DFT results

compound, space group, method, remark, result
CrNi5 intermetallic, F-43m, PBEsol+DMFT, not the ground state, largest persistent d-electron local moment in the paramagnet 4.014 μB; largest instantaneous d-shell moment m_inst 4.160 μB
vanadium iridium silicide VIrSi, F-43m, HSE, -, m_e* 0.42 m_0